Task: estimate the DFT (r2SCAN) result for Ga in place of Ge at the interface of Al(001) on Ge(001) (1.55×10¹⁴ per cm²) (remark: the reference site may not be converged; an idealized interface; this method failed its lab check).
Answer: dopant segregation energy (interface minus Ge bulk) -0.52 eV

Q: What does hybrid DFT (HSE06) give for O interstitial at the ScSi(010)/Si(001) interface (2D concentration of 1.69×10¹⁴ atoms per cm²) (remark: an idealized interface; the same calculation in r2SCAN failed its lab check)?
A: The dopant segregation energy (interface minus Si bulk) is -1.23 eV, the bulk-to-interface segregation energy ΔE<sub>seg</sub> (ScSi bulk reference) is -0.09 eV and the transfer energy from bulk Si to bulk ScSi is -1.14 eV.

Task: estimate the hybrid DFT (HSE06) result for Se in place of As at the interface of Al0.5Ga0.5As on GaAs(001) (1.56×10¹⁴ per cm²).
Answer: bulk-to-interface segregation energy ΔE<sub>seg</sub> (GaAs bulk reference) -0.07 eV, bulk-to-interface segregation energy ΔE<sub>seg</sub> (Al<sub>0.5</sub>Ga<sub>0.5</sub>As bulk reference) 0.02 eV and impurity transfer energy from bulk GaAs to bulk Al<sub>0.5</sub>Ga<sub>0.5</sub>As -0.09 eV

Task: estimate the DFT (r2SCAN) result for Si(001)/Sc<sub>3</sub>Si<sub>5</sub>(11-20) heterointerface with P atoms occupying Si sites (2D concentration of 1.12×10¹⁴ atoms per cm²) (remark: an idealized interface; this method failed its lab check).
Answer: dopant segregation energy (interface minus Si bulk) -1.21 eV, bulk-to-interface segregation energy ΔE<sub>seg</sub> (Sc<sub>3</sub>Si<sub>5</sub> bulk reference) -0.48 eV, transfer energy from bulk Si to bulk Sc<sub>3</sub>Si<sub>5</sub> -0.72 eV and Schottky barrier height change for electrons relative to the clean interface 0.06 eV

Q: What does DFT (r2SCAN) give for NiSi<sub>0.5</sub>Ge<sub>0.5</sub>(010)/Si<sub>0.5</sub>Ge<sub>0.5</sub>(001) contact with Mo_Ni at the interface (2D concentration of 0.81×10¹⁴ atoms per cm²) (remark: an idealized interface; this method failed its lab check)?
A: The bulk-to-interface segregation energy ΔE<sub>seg</sub> (NiSi<sub>0.5</sub>Ge<sub>0.5</sub> bulk reference) is -0.21 eV and the Schottky barrier height change for electrons relative to the clean interface is 0.01 eV.

Q: What does DFT (r2SCAN) give for substitutional Y on the Mo site at the MoSi<sub>2</sub>(110)/Si(001) interface (2D concentration of 1.12×10¹⁴ atoms per cm²) (remark: another sort of site lies lower; an idealized interface; this method failed its lab check)?
A: The bulk-to-interface segregation energy ΔE<sub>seg</sub> (MoSi<sub>2</sub> bulk reference) is -2.50 eV and the Schottky barrier height change for electrons relative to the clean interface is -0.16 eV.

Task: estimate the DFT (r2SCAN) result for Si(111)/PdSi(001) heterointerface with Sb atoms occupying Si sites (2D concentration of 1.3×10¹⁴ atoms per cm²) (remark: the reference site may not be converged; an idealized interface; this method failed its lab check).
Answer: dopant segregation energy (interface minus Si bulk) -0.96 eV, bulk-to-interface segregation energy ΔE<sub>seg</sub> (PdSi bulk reference) -0.81 eV and transfer energy from bulk Si to bulk PdSi -0.14 eV

Task: estimate the DFT (r2SCAN) result for substitutional La on the Ni site at the NiSi(101)/Si(111) interface (2D concentration of 0.97×10¹⁴ atoms per cm²) (remark: another sort of site lies lower; an idealized interface; this method failed its lab check).
Answer: bulk-to-interface segregation energy ΔE<sub>seg</sub> (NiSi bulk reference) -4.59 eV and Schottky barrier height change for electrons relative to the clean interface -0.09 eV

Q: What does DFT (r2SCAN) give for Si(001)/Ti<sub>5</sub>Si<sub>3</sub>(10-11) heterointerface with Ge atoms occupying Si sites (2D concentration of 0.56×10¹⁴ atoms per cm²) (remark: the contact is strongly strained; an idealized interface; this method failed its lab check)?
A: The dopant segregation energy (interface minus Si bulk) is -0.03 eV and the bulk-to-interface segregation energy ΔE<sub>seg</sub> (Ti<sub>5</sub>Si<sub>3</sub> bulk reference) is -0.17 eV.

Task: estimate the hybrid DFT (HSE06) result for interstitially incorporated F at the SiO<sub>2</sub>/Si(110) boundary, abrupt interface structure (2D concentration of 1.59×10¹⁴ atoms per cm²) (remark: another sort of site lies lower; an idealized interface; this method failed its lab check).
Answer: dopant segregation energy (interface minus Si bulk) -1.22 eV and ΔV<sub>dopant</sub> (electron energy, SiO<sub>2</sub> − Si) 0.27 eV

Q: What does DFT (r2SCAN) give for substitutional W on the Ti site at the C54-TiSi<sub>2</sub>(010)/Si(001) interface (2D concentration of 1.35×10¹⁴ atoms per cm²) (remark: the contact is strongly strained; an idealized interface; this method failed its lab check)?
A: The interface segregation energy relative to bulk C54-TiSi<sub>2</sub> is 0.09 eV.

Task: estimate the hybrid DFT (HSE06) result for Pt substituting for Zr at the ZrB<sub>2</sub>(0001)/GaN(0001) interface (2D concentration of 2.85×10¹⁴ atoms per cm²) (remark: a lone dopant may differ; an idealized interface; the same calculation in r2SCAN failed its lab check on Si and Ge).
Answer: bulk-to-interface segregation energy ΔE<sub>seg</sub> (ZrB<sub>2</sub> bulk reference) -2.86 eV